{"compound": "gaseous MoO", "method": "r2SCAN-D4//PBE0-D3(BJ)", "energy of the broken-symmetry triplet relative to the quintet [kJ/mol]": 43.8, "energy of the broken-symmetry singlet relative to the quintet [kJ/mol]": 69.9}
{"compound": "gaseous MoF2", "method": "r2SCAN-D4//PBE0-D3(BJ)", "energy of the broken-symmetry triplet relative to the quintet [kJ/mol]": 68.7}
{"compound": "gaseous CoCl3", "method": "r2SCAN-D4//PBE0-D3(BJ)", "energy of the broken-symmetry triplet relative to the quintet [kJ/mol]": 72.8}
{"compound": "gaseous RuO", "method": "ωB97M(2)//PBE0-D3(BJ)", "remark": "spin-orbit coupling is treated only roughly", "energy of the broken-symmetry triplet relative to the quintet [kJ/mol]": 47.9, "energy of the broken-symmetry singlet relative to the quintet [kJ/mol]": 68.1}